Relaxed structures from a DFT study of Ru substituting for Ti at the coincidence interface of C54 TiSi2(001) with two sheets of graphene

They can include metastable forms and reference structures, such as a clean host or a free molecule. Learned potentials proposed many of the starting structures, and made any amorphous part.

A periodic cell (RuSi64Ti31), relaxed in r2SCAN+rVV10:
96
Lattice="9.5415 0 0 4.7707 8.214 8.507 4.7707 -8.214 8.507" pbc="T T T"
Si 3.577 -0.723 2.126
Si 8.347 -0.715 2.126
Si 5.964 0.713 2.129
Si 10.732 0.713 2.126
Ti 3.576 2.051 2.126
Ti 8.347 2.05 2.125
Ti 7.155 -4.092 4.26
Si 4.763 -2.769 4.258
Si 9.534 -2.79 4.257
Si 7.148 -1.327 4.257
Si 11.924 -1.335 4.251
Ti 4.766 0.007 4.256
Ti 9.535 -0.003 4.254
Si 7.151 1.339 4.258
Si 11.917 1.33 4.251
Si 4.775 2.779 4.253
Si 9.542 2.771 4.259
Ti 2.386 4.106 4.254
Si 8.343 -4.834 6.374
Si 13.113 -4.827 6.378
Si 5.955 -3.381 6.385
Si 10.73 -3.389 6.376
Ti 8.338 -2.057 6.377
Ti 13.109 -2.053 6.382
Si 5.959 -0.719 6.383
Si 10.725 -0.725 6.374
Si 8.34 0.719 6.38
Si 13.11 0.728 6.385
Ti 10.739 2.045 6.392
Ti 5.954 2.057 6.391
Si 3.582 3.379 6.383
Si 8.353 3.387 6.379
Si 5.968 4.833 6.375
Si 10.735 4.826 6.384
Ti 3.584 6.157 6.38
Ti 7.157 -8.208 8.505
Si 4.772 -6.876 8.5
Si 9.547 -6.885 8.507
Si 7.149 -5.435 8.507
Si 11.922 -5.442 8.5
Ti 9.538 -4.108 8.506
Ti 14.307 -4.098 8.506
Si 7.155 -2.772 8.508
Si 11.92 -2.781 8.502
Si 9.534 -1.338 8.501
Si 14.306 -1.317 8.501
Ti 7.138 0.017 8.519
Ti 11.925 -0.012 8.5
Si 9.541 1.341 8.504
Si 14.308 1.301 8.539
Si 7.152 2.767 8.505
Si 11.926 2.807 8.54
Ti 4.769 4.123 8.501
Ti 9.556 4.095 8.52
Si 7.16 5.444 8.501
Si 11.929 5.424 8.501
Si 4.774 6.888 8.503
Si 9.54 6.88 8.509
Ti 11.93 8.211 8.507
Si 10.734 -4.82 10.632
Si 15.501 -4.82 10.634
Si 8.348 -3.384 10.634
Si 13.118 -3.394 10.633
Ti 10.737 -2.048 10.629
Ti 15.499 -2.048 10.636
Si 8.347 -0.732 10.633
Si 13.118 -0.735 10.633
Si 10.707 0.695 10.608
Ru 13.117 2.05 10.632
Ti 8.347 2.052 10.632
Si 5.988 3.412 10.607
Si 8.348 4.839 10.634
Si 13.117 4.845 10.634
Ti 10.736 6.151 10.637
Ti 15.498 6.15 10.628
Si 5.989 0.695 10.659
Si 10.706 3.412 10.658
Ti 9.557 0.016 12.748
Si 11.927 1.301 12.727
Si 14.308 2.805 12.727
Ti 16.679 4.094 12.747
Ti 11.929 -4.098 12.76
Si 9.54 -2.772 12.756
Si 14.314 -2.78 12.762
Si 7.16 -1.337 12.765
Si 11.929 -1.315 12.765
Ti 14.311 -0.01 12.767
Si 16.695 1.341 12.761
Si 9.542 2.766 12.762
Ti 13.127 -2.054 14.884
Si 10.736 -0.719 14.882
Si 15.512 -0.727 14.891
Si 8.353 0.72 14.887
Si 13.125 0.727 14.883
Ti 15.496 2.044 14.872
Ti 10.739 2.059 14.874

A periodic cell (C48RuSi42Ti20), relaxed in r2SCAN+rVV10 with the first 33 atoms held:
111
Lattice="7.103 4.1253 0 -7.1453 4.1253 0 0.7723 -0.3913 22.6461" pbc="T T T"
C 6.3 3.184 16.144
C 0.373 1.12 16.191
C 2.747 1.121 16.25
C -0.817 1.809 16.179
C 1.558 1.809 16.234
C 3.932 1.809 16.219
C -0.826 3.184 16.191
C 1.55 3.184 16.238
C 3.924 3.184 16.204
C -2.015 3.872 16.206
C 0.36 3.873 16.208
C 2.735 3.872 16.236
C 5.109 3.873 16.162
C 7.485 3.872 16.178
C -2.023 5.246 16.186
C 0.351 5.247 16.192
C 5.1 5.247 16.18
C -0.837 5.934 16.155
C 1.536 5.935 16.239
C 3.912 5.934 16.238
C 1.527 7.309 16.238
C -3.199 3.184 16.254
C -4.39 3.873 16.267
C 2.726 5.246 16.253
Ti 2.7 6.632 19.547
Si 2.602 1.173 19.602
Ti 0.351 2.51 19.553
Ti 5.094 2.506 19.554
Si -1.908 3.836 19.601
Si 2.838 3.839 19.601
Si 7.571 3.85 19.591
Si 0.211 5.307 19.597
Si 4.976 5.291 19.595
Ti 0.775 0.827 1.179
Si -1.57 2.209 1.183
Si 3.179 2.208 1.179
Si -4.025 3.571 1.18
Si 0.722 3.574 1.18
Si 5.477 3.572 1.187
Ti -1.62 4.954 1.176
Ti 3.128 4.955 1.182
Si 0.783 6.339 1.183
Si -0.444 1.492 3.299
Ti -2.797 2.881 3.297
Ti 1.95 2.893 3.29
Si -5.146 4.275 3.298
Si -0.402 4.283 3.298
Si 4.349 4.284 3.302
Si -2.846 5.617 3.292
Si 1.9 5.62 3.307
Ti -0.445 7.008 3.311
Si 1.905 1.503 5.393
Ti -0.417 2.884 5.404
Ti 4.331 2.887 5.41
Si -2.756 4.28 5.401
Si 1.986 4.291 5.434
Si 6.703 4.281 5.446
Si 4.276 5.6 5.445
Ti 1.924 7.012 5.432
Si -0.438 5.606 5.456
Si -3.92 2.359 7.55
Si -1.657 3.41 7.521
Si 3.105 3.418 7.537
Ti -4.016 4.955 7.503
Si -1.647 6.321 7.509
Si 0.763 7.798 7.543
Si 0.782 2.254 7.551
Ti 5.492 4.899 7.618
Ti 0.81 4.98 7.631
Ru -1.636 4.822 9.367
Si 3.033 4.985 9.378
Si -0.319 6.891 9.432
Ti 0.895 0.937 9.734
Si 3.355 2.079 9.749
Si -1.566 2.266 9.746
Si 0.559 3.492 9.667
Si -3.944 3.717 9.767
Ti 4.973 3.969 10.717
C 6.199 4.584 12.716
C 0.289 1.153 12.779
C 6.207 3.202 12.779
C 5.004 5.279 12.802
C 1.473 0.461 12.875
C -2.105 2.53 12.931
C 0.273 2.521 12.923
C 5.021 2.515 12.863
C 3.825 3.207 12.878
C 3.818 4.587 12.855
C 0.256 6.641 12.876
C 1.434 7.331 12.915
C 2.653 1.149 13.003
C 2.641 2.519 12.991
C -3.292 3.212 13.014
C -0.92 3.211 12.976
C 1.456 3.207 12.996
C -3.301 4.585 13.049
C -0.928 4.583 13.011
C 1.447 4.585 12.996
C -2.116 5.267 13.002
C 0.259 5.273 12.974
C 2.625 5.277 12.958
C 2.621 6.646 12.986
Si 1.551 1.835 21.708
Si -0.86 3.165 21.707
Si 3.889 3.169 21.708
Ti -3.226 4.563 21.661
Ti 1.521 4.566 21.66
Ti 6.272 4.563 21.669
Si -0.843 5.961 21.707
Si 3.907 5.957 21.7
Si 1.49 7.297 21.7

A periodic cell (C48RuSi42Ti20), relaxed in r2SCAN+rVV10 with the first 33 atoms held:
111
Lattice="7.103 4.1253 0 -7.1453 4.1253 0 0.7723 -0.3913 22.6461" pbc="T T T"
C 6.3 3.184 16.144
C 0.373 1.12 16.191
C 2.747 1.121 16.25
C -0.817 1.809 16.179
C 1.558 1.809 16.234
C 3.932 1.809 16.219
C -0.826 3.184 16.191
C 1.55 3.184 16.238
C 3.924 3.184 16.204
C -2.015 3.872 16.206
C 0.36 3.873 16.208
C 2.735 3.872 16.236
C 5.109 3.873 16.162
C 7.485 3.872 16.178
C -2.023 5.246 16.186
C 0.351 5.247 16.192
C 5.1 5.247 16.18
C -0.837 5.934 16.155
C 1.536 5.935 16.239
C 3.912 5.934 16.238
C 1.527 7.309 16.238
C -3.199 3.184 16.254
C -4.39 3.873 16.267
C 2.726 5.246 16.253
Ti 2.7 6.632 19.547
Si 2.602 1.173 19.602
Ti 0.351 2.51 19.553
Ti 5.094 2.506 19.554
Si -1.908 3.836 19.601
Si 2.838 3.839 19.601
Si 7.571 3.85 19.591
Si 0.211 5.307 19.597
Si 4.976 5.291 19.595
Ti 0.775 0.83 1.173
Si -1.57 2.211 1.181
Si 3.178 2.211 1.183
Si -4.025 3.573 1.176
Si 0.721 3.576 1.182
Si 5.477 3.571 1.189
Ti -1.622 4.956 1.18
Ti 3.129 4.955 1.182
Si 0.782 6.34 1.181
Si -0.442 1.498 3.291
Ti -2.797 2.887 3.29
Ti 1.949 2.902 3.3
Si -5.146 4.282 3.286
Si -0.4 4.294 3.302
Si 4.351 4.282 3.306
Si -2.845 5.621 3.301
Si 1.9 5.62 3.3
Ti -0.442 7.012 3.315
Si 1.924 1.502 5.388
Ti -0.444 2.887 5.4
Ti 4.333 2.89 5.42
Si -2.732 4.275 5.4
Si 6.685 4.289 5.437
Si 4.268 5.605 5.433
Ti 1.948 7.014 5.409
Si 1.962 4.314 5.456
Si -0.446 5.614 5.475
Si 0.805 2.316 7.479
Si 3.086 3.454 7.522
Ti -3.968 4.983 7.49
Si -1.648 6.277 7.547
Si 0.779 7.737 7.469
Si -3.9 2.382 7.551
Si -1.621 3.487 7.593
Ti 5.477 4.905 7.619
Ti 0.759 4.978 7.687
Ru 0.828 0.923 9.363
Si 3.068 4.98 9.377
Si -0.284 6.952 9.422
Si 3.116 2.146 9.708
Si 0.634 3.391 9.664
Si -4.202 3.773 9.733
Ti -1.757 4.851 9.715
Si -1.471 2.169 9.817
Ti 4.995 3.964 10.738
C 5.047 2.466 12.697
C 3.851 3.156 12.806
C 6.241 3.159 12.769
C -0.899 4.526 12.821
C -2.093 5.207 12.756
C 2.667 2.465 12.949
C -3.272 4.531 12.949
C 1.473 4.534 12.944
C 3.845 4.533 12.863
C 6.231 4.533 12.872
C 0.289 5.221 12.859
C 5.035 5.225 12.883
C 0.287 6.593 12.866
C 0.312 1.096 13.023
C 2.681 1.096 13.023
C -2.077 2.477 12.986
C 0.299 2.468 13.033
C -3.264 3.16 13.032
C -0.892 3.158 12.969
C 1.483 3.155 12.994
C 2.653 5.226 12.96
C 2.65 6.594 13.037
C 1.46 7.281 13.017
C 1.496 0.407 13.068
Si 1.553 1.839 21.708
Si -0.858 3.168 21.707
Si 3.888 3.17 21.708
Ti -3.227 4.566 21.661
Ti 1.522 4.567 21.658
Ti 6.273 4.564 21.67
Si -0.843 5.962 21.708
Si 3.907 5.957 21.7
Si 1.491 7.297 21.699

A periodic cell (C48RuSi42Ti20), relaxed in r2SCAN+rVV10 with the first 33 atoms held:
111
Lattice="7.103 4.1253 0 -7.1453 4.1253 0 0.7723 -0.3913 22.6461" pbc="T T T"
C 6.3 3.184 16.144
C 0.373 1.12 16.191
C 2.747 1.121 16.25
C -0.817 1.809 16.179
C 1.558 1.809 16.234
C 3.932 1.809 16.219
C -0.826 3.184 16.191
C 1.55 3.184 16.238
C 3.924 3.184 16.204
C -2.015 3.872 16.206
C 0.36 3.873 16.208
C 2.735 3.872 16.236
C 5.109 3.873 16.162
C 7.485 3.872 16.178
C -2.023 5.246 16.186
C 0.351 5.247 16.192
C 5.1 5.247 16.18
C -0.837 5.934 16.155
C 1.536 5.935 16.239
C 3.912 5.934 16.238
C 1.527 7.309 16.238
C -3.199 3.184 16.254
C -4.39 3.873 16.267
C 2.726 5.246 16.253
Ti 2.7 6.632 19.547
Si 2.602 1.173 19.602
Ti 0.351 2.51 19.553
Ti 5.094 2.506 19.554
Si -1.908 3.836 19.601
Si 2.838 3.839 19.601
Si 7.571 3.85 19.591
Si 0.211 5.307 19.597
Si 4.976 5.291 19.595
Ti 0.772 0.837 1.19
Si -1.574 2.22 1.194
Si 3.181 2.22 1.183
Si -4.03 3.574 1.18
Si 0.72 3.579 1.192
Si 5.476 3.574 1.197
Ti -1.623 4.96 1.192
Ti 3.127 4.961 1.185
Si 0.778 6.349 1.19
Si -0.454 1.511 3.314
Ti -2.81 2.897 3.31
Ti 1.959 2.906 3.308
Si -5.137 4.291 3.304
Si -0.394 4.293 3.32
Si 4.352 4.301 3.302
Si -2.856 5.624 3.31
Si 1.896 5.625 3.3
Ti -0.445 7.019 3.33
Si 1.873 1.505 5.416
Ti -0.434 2.894 5.449
Ti 4.357 2.91 5.414
Si -2.711 4.301 5.439
Si 1.957 4.299 5.45
Ti 1.914 7.016 5.424
Si 6.716 4.306 5.455
Si -0.467 5.61 5.481
Si 4.277 5.634 5.452
Ru -4.003 4.991 7.433
Si -3.911 2.391 7.539
Si 3.087 3.446 7.482
Si -6.295 3.728 7.512
Si -1.685 6.261 7.545
Si 0.726 2.26 7.558
Si -1.572 3.494 7.607
Ti 5.469 4.915 7.624
Ti 0.782 4.998 7.68
Si 3.083 4.944 9.33
Si -0.256 6.943 9.379
Ti 0.796 0.961 9.745
Si 3.22 2.101 9.74
Si 0.7 3.432 9.653
Si -4.074 3.86 9.735
Ti -1.664 4.875 9.692
Si -1.517 2.268 9.801
Ti 5.045 3.957 10.695
C 6.337 4.491 12.7
C -1.984 5.167 12.728
C -1.99 6.551 12.662
C -0.797 7.238 12.695
C 0.427 1.057 12.8
C 3.96 3.117 12.786
C -0.79 4.486 12.772
C 0.399 5.18 12.838
C 5.14 5.182 12.809
C 0.394 6.55 12.819
C -1.969 2.434 12.907
C 0.41 2.428 12.886
C 2.778 2.425 12.923
C -0.783 3.115 12.87
C -5.538 4.491 12.929
C -3.162 4.489 12.925
C 3.954 4.493 12.876
C -3.154 3.118 13.006
C 1.593 3.116 12.956
C 1.582 4.492 12.961
C -4.353 5.181 12.972
C 2.764 5.183 13.003
C 2.758 6.553 13.046
C 1.569 7.237 12.962
Si 1.557 1.842 21.713
Si -0.86 3.173 21.713
Si 3.888 3.174 21.712
Ti -3.225 4.569 21.661
Ti 1.524 4.571 21.666
Ti 6.274 4.569 21.678
Si -0.842 5.964 21.713
Si 3.909 5.961 21.704
Si 1.492 7.304 21.705

A periodic cell (C48RuSi42Ti20), relaxed in r2SCAN+rVV10 with the first 33 atoms held:
111
Lattice="7.103 4.1253 0 -7.1453 4.1253 0 0.7723 -0.3913 22.6461" pbc="T T T"
C 6.3 3.184 16.144
C 0.373 1.12 16.191
C 2.747 1.121 16.25
C -0.817 1.809 16.179
C 1.558 1.809 16.234
C 3.932 1.809 16.219
C -0.826 3.184 16.191
C 1.55 3.184 16.238
C 3.924 3.184 16.204
C -2.015 3.872 16.206
C 0.36 3.873 16.208
C 2.735 3.872 16.236
C 5.109 3.873 16.162
C 7.485 3.872 16.178
C -2.023 5.246 16.186
C 0.351 5.247 16.192
C 5.1 5.247 16.18
C -0.837 5.934 16.155
C 1.536 5.935 16.239
C 3.912 5.934 16.238
C 1.527 7.309 16.238
C -3.199 3.184 16.254
C -4.39 3.873 16.267
C 2.726 5.246 16.253
Ti 2.7 6.632 19.547
Si 2.602 1.173 19.602
Ti 0.351 2.51 19.553
Ti 5.094 2.506 19.554
Si -1.908 3.836 19.601
Si 2.838 3.839 19.601
Si 7.571 3.85 19.591
Si 0.211 5.307 19.597
Si 4.976 5.291 19.595
Ti 0.77 0.844 1.16
Si -1.575 2.222 1.166
Si 3.172 2.221 1.167
Si -4.028 3.588 1.159
Si 0.717 3.59 1.167
Si 5.474 3.584 1.171
Ti -1.625 4.968 1.165
Ti 3.124 4.969 1.165
Si 0.781 6.353 1.168
Si -0.449 1.519 3.277
Ti -2.801 2.91 3.266
Ti 1.946 2.919 3.275
Si -5.154 4.301 3.265
Si -0.401 4.31 3.292
Si 4.351 4.299 3.276
Si -2.845 5.643 3.283
Si 1.902 5.633 3.284
Ti -0.446 7.029 3.29
Si 1.939 1.528 5.373
Ti -0.425 2.91 5.395
Ti 4.334 2.911 5.404
Si -2.754 4.304 5.382
Si 1.983 4.313 5.441
Si 6.73 4.305 5.389
Si -0.466 5.641 5.444
Si 4.256 5.625 5.374
Ti 1.924 7.041 5.375
Si -3.937 2.345 7.464
Si 0.799 2.253 7.503
Ti -4.003 4.966 7.49
Ti 5.492 4.957 7.511
Si 0.769 7.768 7.497
Si -1.64 3.505 7.561
Si 3.174 3.492 7.595
Ti 0.766 5.004 7.635
Si -1.682 6.357 7.597
Si 2.814 5.155 9.43
Si -0.073 6.807 9.543
Si 0.617 3.423 9.598
Ru 4.889 3.905 9.645
Ti 0.812 0.911 9.664
Si -1.618 2.192 9.728
Si -4.079 3.688 9.713
Ti -1.671 4.868 9.671
Si 3.241 2.066 9.782
C -0.715 4.399 12.902
C -1.907 5.089 12.942
C 0.472 5.089 12.927
C 0.491 0.962 12.975
C -1.892 2.337 13.015
C 0.483 2.338 12.967
C -3.082 3.025 13.047
C -0.708 3.024 12.956
C 1.669 3.026 13.005
C -5.463 4.398 13.023
C -3.092 4.399 13.026
C 1.661 4.4 12.989
C 6.407 4.398 13.001
C 5.219 5.087 13.04
C -1.914 6.464 12.991
C 0.462 6.462 12.968
C 1.647 7.149 13.027
C -0.728 7.15 12.988
C 2.857 2.337 13.053
C 4.043 3.026 13.054
C 4.034 4.399 13.068
C -4.279 5.088 13.06
C 2.845 5.088 13.054
C 2.836 6.462 13.059
Ti -3.224 4.575 21.65
Si 1.551 1.846 21.698
Si -0.853 3.18 21.699
Si 3.895 3.181 21.7
Ti 1.526 4.579 21.651
Ti 6.275 4.573 21.659
Si -0.842 5.971 21.7
Si 3.908 5.969 21.692
Si 1.493 7.307 21.693

A periodic cell (C48RuSi42Ti20), relaxed in r2SCAN+rVV10 with the first 33 atoms held:
111
Lattice="7.103 4.1253 0 -7.1453 4.1253 0 0.7723 -0.3913 22.6461" pbc="T T T"
C 6.3 3.184 16.144
C 0.373 1.12 16.191
C 2.747 1.121 16.25
C -0.817 1.809 16.179
C 1.558 1.809 16.234
C 3.932 1.809 16.219
C -0.826 3.184 16.191
C 1.55 3.184 16.238
C 3.924 3.184 16.204
C -2.015 3.872 16.206
C 0.36 3.873 16.208
C 2.735 3.872 16.236
C 5.109 3.873 16.162
C 7.485 3.872 16.178
C -2.023 5.246 16.186
C 0.351 5.247 16.192
C 5.1 5.247 16.18
C -0.837 5.934 16.155
C 1.536 5.935 16.239
C 3.912 5.934 16.238
C 1.527 7.309 16.238
C -3.199 3.184 16.254
C -4.39 3.873 16.267
C 2.726 5.246 16.253
Ti 2.7 6.632 19.547
Si 2.602 1.173 19.602
Ti 0.351 2.51 19.553
Ti 5.094 2.506 19.554
Si -1.908 3.836 19.601
Si 2.838 3.839 19.601
Si 7.571 3.85 19.591
Si 0.211 5.307 19.597
Si 4.976 5.291 19.595
Ti 0.767 0.831 1.179
Si -1.579 2.212 1.188
Si 3.173 2.214 1.189
Si -4.033 3.572 1.184
Si 0.711 3.577 1.18
Si 5.468 3.571 1.191
Ti -1.631 4.957 1.192
Ti 3.124 4.955 1.189
Si 0.775 6.343 1.175
Si -0.456 1.491 3.297
Ti -2.808 2.889 3.303
Ti 1.931 2.892 3.298
Si -5.151 4.295 3.296
Si -0.407 4.287 3.309
Si 4.348 4.272 3.317
Si -2.862 5.626 3.323
Si 1.888 5.63 3.292
Ti -0.444 7.017 3.311
Si 1.915 1.522 5.421
Ti -0.461 2.881 5.41
Si -2.752 4.283 5.433
Si 1.998 4.315 5.419
Si 6.685 4.272 5.443
Si 4.257 5.6 5.435
Ti 1.924 7.013 5.408
Ti 4.315 2.895 5.471
Si -0.518 5.621 5.46
Ru 0.744 4.893 7.419
Si 0.736 2.255 7.535
Si -6.294 3.687 7.498
Si 3.165 6.414 7.523
Si -1.654 3.496 7.595
Si 3.059 3.546 7.556
Ti 5.496 4.934 7.621
Ti -3.994 4.975 7.575
Si -1.701 6.287 7.592
Si -0.19 6.849 9.39
Si 3.334 5.069 9.513
Si 0.723 3.631 9.576
Ti 0.859 0.941 9.673
Si 3.172 2.37 9.726
Si -4.155 3.543 9.709
Ti -1.748 4.887 9.737
Si -1.471 2.25 9.766
Ti 5.214 3.949 10.796
C -1.884 5.176 12.689
C -1.89 6.561 12.696
C 4.062 3.126 12.837
C -0.689 4.495 12.766
C 6.436 4.499 12.808
C -0.697 7.247 12.772
C 0.524 1.067 12.869
C -1.87 2.445 12.907
C 0.508 2.439 12.918
C 2.876 2.434 12.937
C -0.685 3.127 12.869
C -3.066 4.496 12.856
C 4.053 4.5 12.936
C -4.255 5.19 12.941
C 0.498 5.188 12.879
C 5.241 5.191 12.876
C 0.494 6.558 12.881
C -3.057 3.128 12.971
C 1.692 3.125 12.98
C -5.439 4.5 12.951
C 1.681 4.502 13
C 2.862 5.191 13.046
C 1.669 7.247 12.997
C 2.859 6.563 13.057
Si 1.552 1.839 21.71
Si -0.861 3.169 21.712
Si 3.884 3.17 21.71
Ti -3.229 4.565 21.665
Ti 1.521 4.567 21.658
Ti 6.271 4.564 21.673
Si -0.843 5.96 21.711
Si 3.906 5.958 21.703
Si 1.489 7.299 21.7

A slab (C48RuSi42Ti20), relaxed in r2SCAN+rVV10 with the first 33 atoms held:
111
Lattice="7.103 4.1253 0 -7.1453 4.1253 0 0 0 32.85" pbc="T T F"
C 0.373 1.12 9.804
C -0.817 1.809 9.791
C 1.558 1.809 9.846
C -0.826 3.184 9.804
C 1.55 3.184 9.85
C 3.924 3.184 9.816
C -2.015 3.872 9.819
C 0.36 3.873 9.82
C 2.735 3.872 9.849
C 5.109 3.873 9.774
C -2.023 5.246 9.799
C 0.351 5.247 9.805
C 5.1 5.247 9.793
C -3.213 5.934 9.832
C -0.837 5.934 9.768
C -0.845 7.309 9.757
C 0.34 7.997 9.791
C -3.199 3.184 9.867
C -4.39 3.873 9.879
C -4.398 5.246 9.863
C 2.726 5.246 9.866
C 1.536 5.935 9.852
C 3.912 5.934 9.851
C 1.527 7.309 9.851
Ti 0.351 2.51 13.166
Si -1.908 3.836 13.214
Si 2.838 3.839 13.213
Si -4.543 5.298 13.215
Si 0.211 5.307 13.21
Si 4.976 5.291 13.208
Ti -2.051 6.631 13.166
Ti 2.7 6.632 13.16
Si 0.426 7.975 13.204
C 0.3 1.187 6.484
C -2.083 2.561 6.49
C 0.292 2.561 6.488
C 2.666 2.561 6.5
C -3.273 3.25 6.504
C -0.898 3.25 6.484
C 1.477 3.25 6.498
C 3.851 3.25 6.49
C -5.656 4.624 6.497
C -3.281 4.624 6.5
C -0.906 4.624 6.48
C 1.468 4.624 6.497
C 3.843 4.624 6.492
C 6.218 4.624 6.473
C -4.471 5.312 6.504
C -2.096 5.312 6.484
C 0.279 5.312 6.483
C 2.654 5.312 6.503
C 5.028 5.312 6.483
C -2.104 6.686 6.477
C 0.27 6.686 6.479
C 2.645 6.686 6.507
C -0.919 7.375 6.47
C 1.455 7.375 6.497
Si 1.555 1.846 15.322
Si -0.857 3.173 15.322
Si 3.891 3.173 15.323
Ti -3.226 4.571 15.276
Ti 1.524 4.572 15.277
Ti 6.275 4.569 15.286
Si -0.84 5.967 15.324
Si 3.908 5.964 15.314
Si 1.491 7.299 15.315
Si -0.8 1.824 17.446
Si -3.255 3.187 17.436
Ti -5.6 4.572 17.436
Ti -0.85 4.569 17.447
Ti 3.901 4.568 17.441
Si -3.196 5.952 17.449
Si 1.554 5.955 17.448
Si 1.494 3.19 17.454
Si -0.896 7.309 17.453
Si -4.377 3.903 19.543
Si 0.33 1.123 19.56
Ti -2.027 2.512 19.552
Ti 2.727 2.514 19.576
Si 0.372 3.907 19.585
Si 5.125 3.898 19.564
Si -2.072 5.239 19.571
Si 2.673 5.224 19.558
Ti 0.328 6.628 19.581
Ti 2.699 6.629 21.641
Ti 0.343 2.501 21.695
Si -1.973 3.903 21.69
Si 2.757 3.927 21.745
Si -4.429 5.214 21.678
Si 5.024 5.225 21.67
Ti -2.043 6.63 21.693
Si 0.331 8.034 21.692
Si 0.298 5.238 21.75
Si -3.146 1.996 23.737
Si 1.541 7.303 23.738
Si 1.672 1.936 23.78
Ti -3.177 4.616 23.842
Ti 6.258 4.587 23.826
Si -0.846 3.114 23.867
Si 3.938 3.131 23.914
Ti 1.518 4.584 23.933
Si -0.87 5.987 23.909
Ru -5.602 4.59 25.631
Si 3.549 4.806 25.695
Si 0.754 6.359 25.803
Si 1.327 2.966 25.964
Ti -0.991 4.394 25.99
Si -3.464 3.258 26.066
Si -0.721 1.704 26.189
Ti 5.594 3.34 26.157
Si -3.428 5.67 26.332

A slab (C48RuSi42Ti20), relaxed in r2SCAN+rVV10 with the first 33 atoms held:
111
Lattice="7.103 4.1253 0 -7.1453 4.1253 0 0 0 32.85" pbc="T T F"
C 0.373 1.12 9.804
C -0.817 1.809 9.791
C 1.558 1.809 9.846
C -0.826 3.184 9.804
C 1.55 3.184 9.85
C 3.924 3.184 9.816
C -2.015 3.872 9.819
C 0.36 3.873 9.82
C 2.735 3.872 9.849
C 5.109 3.873 9.774
C -2.023 5.246 9.799
C 0.351 5.247 9.805
C 5.1 5.247 9.793
C -3.213 5.934 9.832
C -0.837 5.934 9.768
C -0.845 7.309 9.757
C 0.34 7.997 9.791
C -3.199 3.184 9.867
C -4.39 3.873 9.879
C -4.398 5.246 9.863
C 2.726 5.246 9.866
C 1.536 5.935 9.852
C 3.912 5.934 9.851
C 1.527 7.309 9.851
Ti 0.351 2.51 13.166
Si -1.908 3.836 13.214
Si 2.838 3.839 13.213
Si -4.543 5.298 13.215
Si 0.211 5.307 13.21
Si 4.976 5.291 13.208
Ti -2.051 6.631 13.166
Ti 2.7 6.632 13.16
Si 0.426 7.975 13.204
C -0.814 0.494 6.474
C -2.003 1.182 6.483
C 0.371 1.182 6.486
C -4.386 2.556 6.51
C -2.011 2.556 6.49
C 0.363 2.556 6.49
C 2.738 2.556 6.502
C -5.576 3.245 6.5
C -3.201 3.245 6.505
C -0.826 3.245 6.485
C 1.548 3.245 6.5
C 3.923 3.245 6.49
C -5.584 4.619 6.5
C -3.209 4.619 6.501
C -0.835 4.619 6.481
C 1.54 4.619 6.499
C 3.915 4.619 6.493
C -4.399 5.307 6.506
C -2.024 5.307 6.484
C 0.35 5.307 6.485
C 2.725 5.307 6.505
C -2.033 6.681 6.476
C 0.342 6.681 6.481
C -0.848 7.37 6.47
Si 1.554 1.843 15.323
Si -0.858 3.171 15.323
Si 3.891 3.174 15.323
Ti -3.225 4.569 15.276
Ti 1.523 4.572 15.278
Ti 6.274 4.569 15.285
Si -0.841 5.968 15.324
Si 3.909 5.965 15.315
Si 1.49 7.3 15.316
Si -0.8 1.824 17.447
Si -3.256 3.187 17.44
Ti -5.6 4.57 17.442
Ti -0.85 4.569 17.443
Ti 3.899 4.571 17.443
Si -3.198 5.949 17.446
Si 1.493 3.192 17.45
Si 1.555 5.955 17.45
Si -0.897 7.312 17.453
Si 0.326 1.116 19.566
Ti -2.028 2.507 19.555
Ti 2.721 2.508 19.564
Si -4.378 3.898 19.559
Si 0.371 3.905 19.577
Si 5.122 3.897 19.563
Si -2.077 5.238 19.564
Si 2.674 5.228 19.57
Ti 0.325 6.625 19.581
Ti 0.36 2.507 21.689
Si -6.758 3.902 21.7
Si -1.994 3.909 21.683
Si 2.778 3.908 21.719
Si -4.461 5.233 21.68
Si 0.3 5.234 21.744
Si 5.034 5.216 21.68
Ti -2.043 6.624 21.689
Ti 2.685 6.63 21.675
Si 1.612 1.894 23.829
Si -3.14 1.983 23.751
Si -0.884 3.075 23.812
Si -5.593 3.234 23.815
Ti -3.244 4.58 23.812
Ti 6.271 4.589 23.824
Si 3.974 3.072 23.936
Ti 1.589 4.601 23.898
Si -0.86 6.054 23.896
Ru -0.867 4.452 25.674
Si 3.63 4.749 25.68
Si 0.826 6.232 25.873
Si 1.265 3.107 25.968
Ti -5.52 4.638 25.984
Si -0.789 1.839 26.082
Si -3.183 3.247 26.054
Ti 5.728 3.372 26.189
Si -3.101 5.657 26.269
